{"compound": "NbW2TiC4", "space_group": "#35", "method": "PET-OMat-S (machine-learned potential)", "bulk modulus [GPa]": 300}
{"compound": "Au3Sn4", "space_group": "#12", "method": "PBEsol", "bulk modulus [GPa]": 84}
{"compound": "In2Ga3As2Sb3", "space_group": "#160", "method": "PBEsol", "bulk modulus [GPa]": 52}
{"compound": "Ti4SiC2As", "space_group": "#187", "method": "PET-OMat-S (machine-learned potential)", "bulk modulus [GPa]": 164}
{"compound": "HfPdCu", "space_group": "P4/nmm", "method": "PET-OMat-S (machine-learned potential)", "bulk modulus [GPa]": 141}
{"compound": "HfTaRh2", "space_group": "#2", "method": "PBEsol", "bulk modulus [GPa]": 212}
{"compound": "Ag2CaSiTe4", "space_group": "#121", "method": "MACE-MPA-0 (machine-learned potential)", "bulk modulus [GPa]": 33}
{"compound": "Cu2CrS4", "space_group": "#111", "method": "LDA", "bulk modulus [GPa]": 38}
{"compound": "Ta2TiFe3Co3Si3", "space_group": "#44", "method": "PET-OMat-S (machine-learned potential)", "bulk modulus [GPa]": 221}
{"compound": "MgTlO6Br", "space_group": "#149", "method": "PBEsol", "bulk modulus [GPa]": 118}
{"compound": "PtRhAl2", "space_group": "#139", "method": "PET-OMat-S (machine-learned potential)", "bulk modulus [GPa]": 188}
{"compound": "HgAl2SeTe3", "space_group": "P1", "method": "PBEsol", "bulk modulus [GPa]": 31}
{"compound": "Zr3Ti6CN2", "space_group": "#12", "method": "PET-MAD-S 1.6 (machine-learned potential)", "bulk modulus [GPa]": 131}
{"compound": "Sn", "space_group": "#63", "method": "r²SCAN", "bulk modulus [GPa]": 38, "observed": "Sn (I41/amd): bulk modulus 52 GPa (commercial purity)"}
{"compound": "LaHfPd2Ga2", "space_group": "P-3m1", "method": "MACE-MPA-0 (machine-learned potential)", "bulk modulus [GPa]": 86}
{"compound": "Pt2CoNi", "space_group": "#12", "method": "SevenNet-l3i5 (machine-learned potential)", "bulk modulus [GPa]": 242}
{"compound": "ZrAuCd2", "space_group": "P4/mmm", "method": "PBEsol", "bulk modulus [GPa]": 110}
{"compound": "CdMg2S2Se", "space_group": "#160", "method": "PET-OMAD-S (machine-learned potential)", "bulk modulus [GPa]": 53}
{"compound": "Ba2MgAu", "space_group": "#38", "method": "PBEsol", "bulk modulus [GPa]": 21}
{"compound": "BaLiCu2", "space_group": "#160", "method": "HSE06", "bulk modulus [GPa]": 28}
{"compound": "CsO3Cl", "space_group": "#11", "method": "PBEsol", "bulk modulus [GPa]": 11}
{"compound": "W3Ga", "space_group": "#223", "method": "r²SCAN", "bulk modulus [GPa]": 275}
{"compound": "half-Heusler HfIrBi", "space_group": "#216", "method": "PET-OMat-S (machine-learned potential)", "bulk modulus [GPa]": 128}
{"compound": "InAl4P3As2", "space_group": "#119", "method": "GFN1-xTB (tight binding)", "bulk modulus [GPa]": 67}
{"compound": "BaNaMg2In2", "space_group": "P-3m1", "method": "HSE06", "bulk modulus [GPa]": 27}
{"compound": "Ca2ScBiO6", "space_group": "#148", "method": "PBEsol", "bulk modulus [GPa]": 125}
{"compound": "Y2HfN", "space_group": "Immm", "method": "PBEsol", "bulk modulus [GPa]": 86}
{"compound": "CaPdO3", "space_group": "#182", "method": "SG4", "bulk modulus [GPa]": 104}
{"compound": "Zr2TiNi", "space_group": "#123", "method": "r²SCAN", "bulk modulus [GPa]": 120}
{"compound": "MoAu6Al", "space_group": "P4/mmm", "method": "EAM (force field)", "remark": "not the ground state", "bulk modulus [GPa]": 142}
{"compound": "CrCu2ScN", "space_group": "P4/mmm", "method": "r²SCAN", "remark": "doubtful", "bulk modulus [GPa]": 123}
{"compound": "YTlSSe", "space_group": "#187", "method": "HSE06", "bulk modulus [GPa]": 44}